First-principles data

At the a mean-field microkinetic model on RPBE//rev-vdW-DF2 (worse than guessing on published processes) level, three-reactant thermal ALD of molybdenum on the Mo(110) facet, with a Mo(PF3)6 dose, then a HI dose, then a H2 dose (doses: 10 Pa for 2 s then 100 Pa for 10 s then 100 Pa for 10 s, with 5 s purges) (remark: this model missed its lab check; no growth of Mo; that may be false, as this functional puts deposition too far uphill) shows a net Mo gain per ALD cycle at a substrate temperature of 100 °C of 0.00 atoms/nm², a net Mo gain per ALD cycle at a substrate temperature of 200 °C of 0.00 atoms/nm², a net Mo gain per ALD cycle at a substrate temperature of 300 °C of 0.00 atoms/nm² and a net Mo gain per ALD cycle at a substrate temperature of 400 °C of 0.00 atoms/nm².